Calculated properties

[DFT-HSE06] monoclinic RbNaCdTe2 in Cm (remark: doubtful: it includes the strain energy of another functional's geometry): energy relative to the ordered I-4m2 structure = 2.441 meV atom⁻¹